Calculated properties

inward diffusion of F at the Si-terminated C49-TiSi2(021) surface, axes a < c < b, 1.2 F atoms/nm², from its most stable site up to 2.37 Å deep to that 2.37 to 4.73 Å deep by r²SCAN+rVV10 on rescaled rev-vdW-DF2 geometries (remark: not checked against measurements; the real surface would probably be partly covered by its own adatoms; a host atom moved far off its site; metastable, as a structure with a displaced host atom lies lower; a lower route may have been missed) -> overall ΔE‡ (no ZPE correction) 1.09 eV